Computed values

formula, symmetry, system, functional, result
TaCo3Ru4, Im-3m, "double counting: fixed, bands: r2scan, kelvin: 600", r2SCAN+DMFT at 600 K with a fixed double counting, "magnetic ions' share of the states at the poorer edge of the gap by DMFT, taken as 0 if there is no gap or a wide band sets it 0.00 %"
Bi2TaO5, Immm, -, r2SCAN+rVV10, density 8.54 g/cm³; energy above competing phases 308 meV/atom; cohesive energy 5.30 eV/atom; states at Fermi level 0.22 per eV per atom
Be1 Fe3 Sc3 Si2, "P-62m, #189", -, DFT-r2SCAN, density 4.46 g/cm³; cohesive energy 4.79 eV/atom; states at Fermi level 0.399 per eV per atom
C1 Nb1 Ni1, "P4/nmm, #129", -, DFT-PBEsol, bulk modulus 247 GPa
Fe1 Li1 Mn1 O3, "Cm, #8", -, r2SCAN+U, magnetic moment 0.00 μB per atom
C4 I5 K4 Pt2 Rb5, "C2/m, #12", -, r2SCAN+rVV10, bulk modulus 21 GPa
Ag11 Al1 F39 Fe3 Mg11 O3, "P1, #1", -, DFT-r2SCAN, formation energy -2.72 eV per atom
Fe2 Ge1 O5 (100), "P4₂/mbc, #135", -, DFT-r2SCAN, surface energy 1.34 J/m²